Simulation summary

Within HSE06 on r2SCAN geometries, an O atom (bonded to 2 In and 1 Ga; 3.86 Å from the defect) at interstitial H (charge +1; as a hydroxyl; nearest metals Ga at 2.3 Å, Zn at 2.5 Å, In at 2.7 Å, Ga at 2.7 Å and Zn at 2.8 Å) in amorphous In-Ga-Zn oxide (In:Ga:Zn = 2:1:1) (remark: such values missed their lab check; a learned potential made the glass) is found to have a ¹⁷O NMR quadrupolar coupling parameter C_Q of 6.60 MHz.